Task: estimate the LDA result for indium replacing silicon (InSi) (site 6 of 6) in Ge4Si3 in Imm2 (1 out of 12) (remark: doubtful: it includes the strain energy of another functional's geometry).
Answer: substitution energy 0.70 eV

Task: estimate the TPSS result for Bi3Sb5O14 in P1.
Answer: electron effective mass 1.17 m_e

Q: What does HSE06+D3(BJ) give for tantalum replacing niobium (TaNb) in 3R-NbSe2 (dopant: Ta, 25%) (remark: doubtful: the cells may differ in a second way, such as a distortion that only some of them made, so their differences needn't come from the stated change)?
A: The density of states within about 0.4 eV of the Fermi level is 0.516 states/eV per atom.

Q: What does LDA give for a two-dimensional crystal of CaOCl?
A: The computed widest gap near the Fermi level is 2.954 eV and the computed gap between filled and empty levels is 2.954 eV.

Q: What does LDA give for a neutral missing zirconium atom (VZr) in C15 ZrFe2 in Fd-3m (calculated in a cell of 24 atoms)?
A: The density of states within about 0.4 eV of the Fermi level is 1.057 states/eV per atom, the spin polarisation near the Fermi level is -9.82 %, the net spin moment of the cell is 23.57 μB and the largest spin moment on one atom is 1.869 μB.

Task: estimate the HSE06 result for Cs2ZnSnTe4(100) surface in I-42m (18.0-Å-thick slab).
Answer: mean distance to the nearest neighbour 2.977 Å, distance between the film's outermost nuclei 16.75 Å and shortest distance between two atoms 2.710 Å

Q: What does PBEsol give for TiNiSi-type MnNiGe(010) surface (7.3-Å-thick slab)?
A: The spin polarisation near the Fermi level is -27.50 % and the largest spin moment on one atom is 3.433 μB.

Q: What does HISS give for the (010) surface of BaCF in C2/m (10.8 Å film)?
A: The ionization potential is 5.29 eV.

Q: What does r2SCAN+D3(BJ) give for Sr4HfO6 in R-3c?
A: The computed widest gap near the Fermi level is 4.342 eV and the computed gap between filled and empty levels is 4.342 eV.

Task: estimate the HSE06 result for DyNbO4 in C2/c.
Answer: hole mass (harmonic mean over directions) 4.280 m_e and largest spin moment on one atom 4.940 μB

Q: What does LDA give for TlHgCl3 in Pnma (remark: doubtful: it includes the strain energy of another functional's geometry)?
A: The formation energy is -0.92 eV/atom.

Q: What does r2SCAN give for V5Mo4(110) surface in I4/mmm (6.4-Å-thick slab)?
A: The mean distance to the nearest neighbour is 2.588 Å, the distance between the film's outermost nuclei is 4.379 Å and the shortest distance between two atoms is 2.581 Å.

Task: estimate the TASK result for a neutral missing silver atom (VAg) in MgPd2Ag in P4/mmm (calculated in a cell of 32 atoms).
Answer: density of states within about 0.4 eV of the Fermi level 0.276 states/eV per atom

Q: What does r2SCAN give for a neutral Zr-on-Sn antisite in Zr5Sn3S in P63/mcm (36-atom cell, from the pure elements)?
A: The formation energy is 2.47 eV.

Q: What does PBEsol give for the (110) surface of Ca2LaZn3 in P4/mmm (10.2 Å film)?
A: The surface energy is 0.78 J/m2.

Task: estimate the HSE06 result for Ti3NiAg2Al15 in Cm.
Answer: volume 16.1 Å³/atom

Task: estimate the PET-OMat-S+D3(BJ) (machine-learned potential) result for MgHg2SSe2 in P1.
Answer: bulk modulus 50 GPa

Q: What does r2SCAN give for tantalum replacing tungsten (TaW) (next to 2 Mo, 1 Nb and 5 W) in NbW4Mo in C2/m (1 out of 24) (remark: doubtful)?
A: The density of states within about 0.4 eV of the Fermi level is 0.426 states/eV per atom.

Q: What does LDA give for MnAl in Pm-3m?
A: The density of states within about 0.4 eV of the Fermi level is 1.015 states/eV per atom, the spin polarisation near the Fermi level is -73.86 % and the largest spin moment on one atom is 1.721 μB.
In experiments on MnAl (τ, P4/mmm), the ordered moment is 1.94 μB (for Mn).

Q: What does PET-OMAD-S (machine-learned potential) give for CsKZnSn in Ama2?
A: The formation energy is -0.16 eV/atom.

Q: What does PBEsol give for a slab model of the (101) surface of NiCuIn4 (parent-cubic {111} orientation, thickness of about 7 Å, with replacement of the outermost indium by gold)?
A: The work function is 4.91 eV.

Q: What does HSE06 give for Cd4HgSe5 in R3m?
A: The computed band gap is 0.96 eV.

Q: What does r2SCAN+rVV10 give for CsRbK4Br6 in C2/m (remark: doubtful: it includes the strain energy of another functional's geometry)?
A: The formation energy is -2.13 eV/atom.

Q: What does optB88-vdW give for Hg substituting for Ag in Ca5Ag2Cd in Fmmm (1 in 8)?
A: The density of states within about 0.4 eV of the Fermi level is 0.752 states/eV per atom.

Task: estimate the N12-SX result for a (110) film of Na2LiCoH6 (about 7 Å thick).
Answer: electron affinity 2.00 eV

Q: What does optPBE-vdW give for Pd6Cu5Ge in Immm?
A: The density of states within about 0.4 eV of the Fermi level is 0.288 states/eV per atom.

Q: What does PBEsol give for Sc5CCl8 in C2/m?
A: The density of states within about 0.4 eV of the Fermi level is 0.343 states/eV per atom.

Task: estimate the PET-MAD-S 1.6 (machine-learned potential) result for Hf2ZrTi3N6 in Cm.
Answer: formation energy -1.94 eV/atom

Q: What does HSE12 give for LaAg2Sn2(100) surface in I4/mmm (4.5-Å-thick slab) (remark: doubtful)?
A: The density of states within about 0.2 eV of the Fermi level is 0.263 states/eV per atom.

Q: What does LDA give for the (100) surface of PuOs2Si2 in I4/mmm (8.2 Å film)?
A: The surface energy is 2.61 J/m2.

Q: What does AM05 give for molybdenum replacing palladium (MoPd) in B2 PdAl (1 out of 16)?
A: The density of states within about 0.4 eV of the Fermi level is 0.365 states/eV per atom.

Q: What does AM05 give for P4N6O(010) surface in Pnnm (6.9-Å-thick slab)?
A: The electron affinity is 4.12 eV.